Computed values

| Compound | Case | Theory | Remark | Result |
|---|---|---|---|---|
| bilayer of α-In2Se3-type Ga2S3 (fourfold side down) on α-In2Se3-type Ga2S3 (fourfold side up) in AcBbA AbBcA stacking | site letters run upward through the stack, cations lowercase and anions uppercase | optB86b-vdW | not checked against measurements; sensitive to the choice of valence shells | energy relative to AcBbA BcCaB stacking 69.00 meV per unit cell; interlayer spacing between the facing atomic planes 3.755 Å |
| a bilayer of α-In2Se3 (fourfold side down) on α-In2Se3 (fourfold side up) with its upper layer shifted 5/12 of the cell's long diagonal from AcBbA AbBcA stacking | sites lettered from the bottom, anions in capitals, AcBbA BcCaB is at 1/3 | r2SCAN+rVV10 | not checked against measurements; a layer's own planes slip at some shifts, so it may keep its form only by symmetry | energy relative to AcBbA BcCaB stacking 10.07 meV per unit cell; interlayer spacing between the facing atomic planes 3.189 Å; electrostatic potential step (vacuum above minus below) 0.2 mV |